At the r2SCAN level, the (110) face of SnIn2O5 [Cmcm, #63] shows a surface formation energy of 0.85 J m⁻².
According to r²SCAN+D4, the (001) surface of SbSe2 [C2/m] has a surface formation energy of 0.18 J m⁻².
According to r2SCAN, the (010) face of AlTb [Cmcm, #63] has a surface formation energy of 0.87 J m⁻².
At the r2SCAN level, the (110) face of Pt6PdSb [Fm-3m, #225] shows a surface formation energy of 1.55 J m⁻².
At the r2SCAN level, the (0001) surface of Nb3Mo3Al2 [R32] shows a surface formation energy of 2.63 J m⁻².
According to LDA, the (101) face of HfSc3Si8 [Pmm2, #25] has a surface formation energy of 1.80 J m⁻².
At the r2SCAN level, the (131) face of Ca5SrO6 [C2/m, #12] shows a surface formation energy of 0.74 J m⁻².
At the r2SCAN level, the (101) face of AlPdY [Pnma, #62] shows a surface formation energy of 1.23 J m⁻².
At the r²SCAN+rVV10 level, the (210) face of InBa4I3 [Pm-3m, #221] shows a surface formation energy of 0.48 J m⁻².
At the r2SCAN level, the (01-12) face of huntite (CaMg3C4O12) shows a surface formation energy of 0.79 J m⁻².
At the r2SCAN level, the (001) face of MgF2 (magnesium difluoride) [Pbca, #61] shows a surface formation energy of 0.79 J m⁻².
At the r2SCAN level, the (001) face of SnTi15Sr8Ba8O48 [I4mm, #107] (remark: may be polar) shows a surface formation energy of 1.37 J m⁻².